Simulation summary

Formula & Symmetry & System & Theory & Remark & Result \\
\hline
MoInO4 & I4_1md & - & PBEsol & - & elastic stiffness c13 147.3 GPa; elastic stiffness c33 355.8 GPa; elastic stiffness c44 75.50 GPa; highest Γ-point phonon frequency of the simulation cell 707.5 cm^-1; maximum atom-resolved spin moment 0.528 μB; Hill-averaged Poisson ratio 0.354 \\
Mg4Mn4Si3Ge & I4mm & - & PBEsol+DMFT & not the ground state & highest long-lived on-site d-electron moment in the paramagnetic (PM) phase 2.208 μB; maximum instantaneous local moment of a d shell 2.763 μB \\
CaClI & C2/m & +1.5% uniaxial strain along [001] & HSE06+D3 & - & calculated lowest direct bandgap 5.356 eV; elastic strain energy 0.697 meV atom⁻¹; applied uniaxial stress (σ > 0 for tension) 0.450 GPa \\
Sc3CdGa2 & P4/mmm & - & PBEsol & - & elastic stiffness c33 96.41 GPa; elastic stiffness c44 74.37 GPa; Hill-averaged Poisson ratio 0.301; polycrystalline P-wave velocity 4.851 km/s; aggregate shear-wave velocity VS 2.590 km/s; Debye temperature from elastic wave velocities 322.3 K \\